- H-covered Ge(110), reaction GeH3SiH3(g) + H* → SiH3* + GeH4(g) (exchange with a surface group; the two bonds swap partners) at a surface Ge atom, 1.36 nm² cell: ωB97M-V//r²SCAN+rVV10 with a CCSD(T) cluster correction (remark: not checked against measurements) E_a (relative to the adsorbed state) 2.58 eV, E_TS − E(separated reactants) 2.30 eV, backward barrier from the adsorbed products 2.77 eV, overall barrier height, largest energy difference between any state and a later, higher one, counting desorption 2.58 eV
- amorphous In-Ga-Zn oxide (In:Ga:Zn = 3:1:2), O atom (neighbours Zn at 1.92 Å (which has 4 O), Ga at 1.92 Å (5 O), In at 2.05 Å (6 O)), defect-free, quenched sample 5, 1 eV broadening, energy scale calibrated to ZnO's measured peak: r²SCAN with half a core hole (remark: not checked against measurements; a learned potential made the glass) O K-edge absorption intensity at the top of peak 1 of 4 (as a cross section) 0.98 Mb, O K-edge XAS intensity at the top of peak 2 of 4 (as a cross section) 0.84 Mb, σ_peak (O K-edge XAS, peak 3 of 4) 0.91 Mb, σ_peak (O K-edge, peak 4 of 4) 0.40 Mb
- wurtzite GaN in P6_3mc, No. 186, Mn_Ga–B_Ga complex, charge +1, spin 3/2, about C1 symmetry, nucleus: Mn with 4 N at 1.87 to 1.94 Å, part of the defect and with the most spin: DD-PBE0 on HSE06 geometries (remark: transition-metal guests' couplings missed their lab check; the orbital term is left out, and may be large) ⁵⁵Mn isotropic hyperfine coupling constant -83.5 MHz, axial hyperfine constant b(⁵⁵Mn) (A∥ = A_iso + 2b) -23.8 MHz
- regular Al-O bond near the interface of Al2O3-covered In0.5Ga0.5As(001) (As-terminated), 1.0 Å into the amorphous Al2O3 from interface 1, the upper As-terminated (001) face of In0.5Ga0.5As against Al2O3, total charge 0, reaction: Al-O + NH3 → Al-NH2 + H-O: DFT-r2SCAN (remark: one path at one site in one model; the bonds that change differ from those named; an end point may not be fully relaxed; the products have a lower arrangement; not checked against measurements) final-state energy on the reaction path, measured from the unreacted neutral site and isolated NH3 1.87 eV